Calculated properties

formula; system; functional; remark; energy change on moving the solute from a substitutional site in bulk RhAl to the segregation site [eV]
Cl→Rh substitution (Cl in place of Rh) at the Σ3 (111)[1-10] symmetric tilt GB in CsCl-structure RhAl; replacing Rh at the most compressed boundary site, coverage of one solute atom per 0.61 nm²; r²SCAN; not checked against measurements; -2.18